Calculated properties

TlLa3 (space group No. 221) was studied in r²SCAN, where its E_form equals -0.32 eV per atom. Sn2OF2 (space group C2/m) was studied in SevenNet-0 (machine-learned potential) (remark: doubtful: it includes the strain energy of another functional's geometry), where its E_form equals -1.88 eV per atom. Within MS2, ordered SrZr0.5Ti0.5O3 (space group No. 123) (remark: doubtful: it includes the strain energy of another functional's geometry) is found to have an E_form of -3.39 eV per atom. Within revPBE, Bi3La5 (space group No. 193) is found to have an E_form of -0.82 eV per atom. Within PBE, MoNi (space group No. 221) is found to have an E_form of 0.29 eV per atom. Experiment gives ZrSiO4 (α, I41/amd) a formation enthalpy of -2031.2 kJ/mol (298 K). Within PBE, ZrSiO4 (space group P2) (remark: doubtful: it includes the strain energy of another functional's geometry) is found to have an E_form of -2.96 eV per atom. MoSTe (space group No. 186) was studied in PBE+D3(BJ), where its E_form equals -0.61 eV per atom. GaInNAs (space group No. 156) was studied in PBE, where its E_form equals 0.22 eV per atom.